Crystal & Functional & Remark & Nearest-neighbor distance of the Pb atom (to S) in the +1 charge state [Å] & Bader charge of the Pb atom in charge state +1 [e] & Nearest-neighbor distance of the Pb atom (to S) in the 0 charge state [Å] & Bader charge of the Pb atom in charge state 0 [e] & net spin polarization N_↑ − N_↓ in the -1 charge state [μ_B] & Nearest-neighbor distance of the Pb atom (to S) in the -1 charge state [Å] \\
\hline
Pb-for-Mo substitution in a freestanding 2H-phase MoS2 monolayer & HSE06 & the same atoms are lower as another defect; such sites, shapes and spins missed their lab check & 2.61 & 1.22 & 2.59 & 1.21 & 1 & 2.57 \\